Simulation summary

## aqueous [Cu(NH3)3]⁺, trigonal planar, singlet
ωB97M-V/SMD//B3LYP-D4 with no outer waters results
Cu IAO atomic charge: 0.70 e
average net charge per ammonia ligand from IAO population analysis: 0.10 e
IAO charge on the most positive H: 0.330 e

## aqueous [Cu(CO3)(H2O)2]⁻, T-shaped, singlet, ligand bound by 1 O; ligand, in any protonation state: carbonate
ωB97M-V/SMD//B3LYP-D4 with no outer waters results
Cu IAO atomic charge: 0.72 e
IAO fragment charge of the CO3 ligand: -1.71 e
⟨q_IAO⟩ of the H₂O ligands: 0.00 e
IAO charge on the most positive H: 0.442 e

## [Cu(C6H4N3)(H2O)](aq), linear, singlet, ligand bound by 1 ring N; ligand, in any protonation state: benzotriazole
ωB97M-V/SMD//B3LYP-D4 with no outer waters results
Cu IAO atomic charge: 0.70 e
intrinsic atomic orbital charge on the benzotriazole ligand: -0.81 e
net charge on the water ligand from IAO population analysis: 0.11 e
IAO charge on the most positive H: 0.447 e

## [Cu(H2PO4)(H2O)5]⁺(aq), octahedral, doublet, ligand bound by 1 phosphoryl O, protonated at phosphoryl O ×2; ligand, in any protonation state: phosphate
ωB97M-V/SMD//B3LYP-D4 with no outer waters results
Cu IAO atomic charge: 1.46 e
IAO fragment charge of the H2PO4 ligand: -0.74 e
⟨q_IAO⟩ of the H₂O ligands: 0.06 e
IAO charge on the most positive H: 0.440 e
unpaired spin population on the Cu atom: 0.80

## [Cu(C5H8NO2)(H2O)](aq), distorted T-shaped, singlet, ligand bound by 1 amine N and 1 carboxyl O; ligand, in any protonation state: L-prolinate
ωB97M-V/SMD//B3LYP-D4 with no outer waters results
Cu IAO atomic charge: 0.72 e
intrinsic atomic orbital charge on the L-prolinate ligand: -0.82 e
net charge on the water ligand from IAO population analysis: 0.10 e
IAO charge on the most positive H: 0.441 e

## aqueous [Cu(C3H4N2)(H2O)2]⁺, distorted T-shaped, singlet, ligand bound by 1 ring N, protonated at ring N; ligand, in any protonation state: imidazole
ωB97M-V/SMD//B3LYP-D4 with no outer waters results
Cu IAO atomic charge: 0.72 e
intrinsic atomic orbital charge on the imidazole ligand: 0.15 e
⟨q_IAO⟩ of the H₂O ligands: 0.06 e
IAO charge on the most positive H: 0.441 e

## [Cu(HO2)2(H2O)3](aq), square pyramidal, doublet, ligand bound by 2 O, protonated at O ×2; ligand, in any protonation state: peroxide
ωB97M-V/SMD//B3LYP-D4 with no outer waters results
Cu IAO atomic charge: 1.35 e
mean intrinsic atomic orbital (IAO) charge per HO2 ligand: -0.72 e
⟨q_IAO⟩ of the H₂O ligands: 0.03 e
IAO charge on the most positive H: 0.431 e
unpaired spin population on the Cu atom: 0.68

## [Cu(C3H6NO3)(H2O)2](aq), distorted seesaw, singlet, ligand bound by 1 alcohol OH and 1 amine N, protonated at coordinated alcohol O; ligand, in any protonation state: L-serinate
ωB97M-V/SMD//B3LYP-D4 with no outer waters results
remark: a structure keeps a stray imaginary mode
Cu IAO atomic charge: 0.71 e
intrinsic atomic orbital charge on the L-serinate ligand: -0.76 e
⟨q_IAO⟩ of the H₂O ligands: 0.03 e
IAO charge on the most positive H: 0.438 e

## aqueous [Cu(C2F3O2)(H2O)3], distorted tetrahedral, singlet, ligand bound by 1 carboxyl O; ligand, in any protonation state: trifluoroacetate
ωB97M-V/SMD//B3LYP-D4 with no outer waters results
Cu IAO atomic charge: 0.74 e
intrinsic atomic orbital charge on the trifluoroacetate ligand: -0.82 e
⟨q_IAO⟩ of the H₂O ligands: 0.03 e
IAO charge on the most positive H: 0.432 e

## Cu(C2H5O7P2)(OH)(H2O)2²⁻ (aq), square pyramidal, doublet, ligand bound by 2 phosphoryl O, protonated at alcohol O and phosphoryl O; ligand, in any protonation state: 1-hydroxyethane-1,1-diphosphonate
ωB97M-V/SMD//B3LYP-D4 with no outer waters results
Cu IAO atomic charge: 1.40 e
intrinsic atomic orbital charge on the 1-hydroxyethane-1,1-diphosphonate ligand: -2.63 e
⟨q_IAO⟩ of the H₂O ligands: 0.01 e
q_IAO(OH ligand): -0.79 e
IAO charge on the most positive H: 0.430 e
unpaired spin population on the Cu atom: 0.74

## aqueous-phase [Cu(SO4)(H2O)3]−, roughly tetrahedral, singlet, ligand bound by 1 sulfuryl O; ligand, in any protonation state: sulfate
ωB97M-V/SMD//B3LYP-D4 with no outer waters results
Cu IAO atomic charge: 0.73 e
IAO fragment charge of the SO4 ligand: -1.72 e
⟨q_IAO⟩ of the H₂O ligands: 0.00 e
IAO charge on the most positive H: 0.436 e

## [Cu(C2HO4)(H2O)2](aq), roughly seesaw, singlet, ligand bound by 2 carboxyl O, protonated at carboxyl O; ligand, in any protonation state: oxalate
ωB97M-V/SMD//B3LYP-D4 with no outer waters results
Cu IAO atomic charge: 0.74 e
intrinsic atomic orbital charge on the oxalate ligand: -0.87 e
⟨q_IAO⟩ of the H₂O ligands: 0.06 e
IAO charge on the most positive H: 0.438 e

## [Cu(NH3)2(OH)(H2O)2]⁺(aq), square pyramidal, doublet
ωB97M-V/SMD//B3LYP-D4 with no outer waters results
Cu IAO atomic charge: 1.37 e
average net charge per ammonia ligand from IAO population analysis: 0.15 e
q_IAO(OH ligand): -0.78 e
⟨q_IAO⟩ of the H₂O ligands: 0.05 e
IAO charge on the most positive H: 0.432 e
unpaired spin population on the Cu atom: 0.70

## [Cu(C4H13N3)(H2O)]⁺(aq), roughly tetrahedral, singlet, ligand bound by 3 amine N; ligand, in any protonation state: diethylenetriamine
ωB97M-V/SMD//B3LYP-D4 with no outer waters results
Cu IAO atomic charge: 0.69 e
intrinsic atomic orbital charge on the diethylenetriamine ligand: 0.26 e
net charge on the water ligand from IAO population analysis: 0.05 e
IAO charge on the most positive H: 0.424 e